Computed values

formula, system, method, remark, total electron-impact ionization cross section at 70 eV [Å²], total electron-impact ionization cross section at 100 eV [Å²], total electron-impact ionization cross section at 200 eV [Å²], total electron-impact ionization cross section at 500 eV [Å²], total electron-impact ionization cross section at 1000 eV [Å²]
gaseous BMe2(Me-amd), "name: (N,N'-dimethylacetamidinato)dimethylborane", binary-encounter-Bethe (BEB) theory on G0W0 levels//ωB97X-D3(BJ), not checked against measurements, 24.6, 23.8, 18.8, 10.9, 6.62
gaseous Ru(O)H, name: hydridooxoruthenium, binary-encounter-Bethe (BEB) theory on G0W0 levels//ωB97X-D3(BJ), not checked against measurements, 8.21, 8.12, 6.71, 4.09, 2.52
gaseous Mg(EtCp)(OH), name: (ethylcyclopentadienyl)(hydroxo)magnesium, binary-encounter-Bethe (BEB) theory on G0W0 levels//ωB97X-D3(BJ), not checked against measurements, 22.3, 21.6, 17.0, 9.92, 6.00
gaseous Hf(OMe)4(py), name: tetramethoxo(pyridine)hafnium, binary-encounter-Bethe (BEB) theory on G0W0 levels//ωB97X-D3(BJ), not checked against measurements, 38.4, 37.8, 30.6, 18.3, 11.2
gaseous IrMeF2, name: difluoro(methyl)iridium, binary-encounter-Bethe (BEB) theory on G0W0 levels//ωB97X-D3(BJ), not checked against measurements, 11.3, 11.5, 9.73, 6.06, 3.76
gaseous Fe(PF3)3, name: tris(trifluorophosphine)iron, binary-encounter-Bethe (BEB) theory on G0W0 levels//ωB97X-D3(BJ), not checked against measurements, 20.8, 22.2, 20.3, 13.5, 8.61
gaseous MoCl3(OiPr), name: trichloro(isopropoxo)molybdenum, binary-encounter-Bethe (BEB) theory on G0W0 levels//ωB97X-D3(BJ), not checked against measurements, 25.3, 24.6, 19.4, 11.4, 6.88
gaseous IrMe(CO)3, name: tricarbonyl(methyl)iridium, binary-encounter-Bethe (BEB) theory on G0W0 levels//ωB97X-D3(BJ), not checked against measurements, 19.0, 18.8, 15.5, 9.40, 5.78
gaseous RuI4, name: ruthenium tetraiodide, binary-encounter-Bethe (BEB) theory on G0W0 levels//ωB97X-D3(BJ), not checked against measurements, 27.8, 25.6, 18.9, 10.5, 6.24
gaseous Al(vinyl), name: vinylaluminium, binary-encounter-Bethe (BEB) theory on G0W0 levels//ωB97X-D3(BJ), not checked against measurements, 9.15, 8.48, 6.30, 3.52, 2.09
gaseous AlH(OMe), name: hydrido(methoxo)aluminium, binary-encounter-Bethe (BEB) theory on G0W0 levels//ωB97X-D3(BJ), not checked against measurements, 8.58, 8.22, 6.41, 3.72, 2.24
gaseous GeH2(AsH3), name: (arsine)dihydridogermanium, binary-encounter-Bethe (BEB) theory on G0W0 levels//ωB97X-D3(BJ), not checked against measurements, 10.6, 9.59, 6.87, 3.72, 2.18
gaseous Se(SiMe3)2, name: bis(trimethylsilyl)selenium, binary-encounter-Bethe (BEB) theory on G0W0 levels//ωB97X-D3(BJ), not checked against measurements, 31.4, 29.6, 22.5, 12.8, 7.62
gaseous MoO2(OH), name: hydroxodioxomolybdenum, binary-encounter-Bethe (BEB) theory on G0W0 levels//ωB97X-D3(BJ), not checked against measurements, 9.50, 9.68, 8.27, 5.16, 3.21
gaseous TiCl2(OtBu), name: (tert-butoxo)dichlorotitanium, binary-encounter-Bethe (BEB) theory on G0W0 levels//ωB97X-D3(BJ), not checked against measurements, 23.2, 22.7, 18.1, 10.6, 6.45
gaseous SiF2(NEtMe), name: (ethylmethylamido)difluorosilicon, binary-encounter-Bethe (BEB) theory on G0W0 levels//ωB97X-D3(BJ), not checked against measurements, 15.4, 15.5, 12.8, 7.75, 4.76